MACE-MPA-0 (machine-learned potential) run on Ti₄PbGe (#187) finished: energy of mixing from Ti2Ge and Ti2Pb in the P63/mmc structure = 44.28 meV/atom
TASK run on ZnIn2S2Se2 (C2) finished: calculated band gap = 2.5 eV
PET-OMat-S (machine-learned potential) run on TiRuAl₂ (#216) finished: formation energy = -0.6 eV/atom
PBEsol+SOC run on Y₂In₂S (#166) finished: density of states within about 0.2 eV of the Fermi level = 0.612 states/eV per atom
PBEsol run on TaVNi₆ (#65), uniaxial [100] strain of +2% finished: density of states within about 0.2 eV of the Fermi level = 0.560 states/eV per atom, energy relative to the unstrained cell = 4.208 meV/atom, uniaxial stress, positive in tension = 5.856 GPa
PBEsol run on HfVSi₂O₇ (#5) (remark: doubtful) finished: hole mass (harmonic mean over directions) = 7.199 m_e
MACE-MPA-0 (machine-learned potential) run on TaMo₂N (#12) finished: lowest optical phonon at the zone centre (negative if imaginary) = 85.08 cm⁻¹
HSE06 run on YScN2 (C2/m) finished: calculated band gap = 1.0 eV
HSE06 run on Ra₂AuInO₄ (#123), +0.75% equibiaxial strain in (110) finished: calculated smallest direct gap = 2.844 eV, energy relative to the unstrained cell = 1.153 meV/atom, mean in-plane stress, positive in tension = 1.292 GPa
PBEsol run on Sc3HfZr2P6 (C2/m) finished: density of states within about 0.4 eV of the Fermi level = 0.353 states/eV per atom
PET-OMAD-S (machine-learned potential) run on Ca₆Se₃TeS₂ (#12) finished: volume = 25 Å³/atom
PBEsol+DMFT run on niobium(II) sulfide (NbS) (#187) finished: largest lasting moment of a d shell in the paramagnet = 0.107 μB, largest instantaneous moment of a d shell = 1.713 μB, mass enhancement of the quasiparticles = 1.112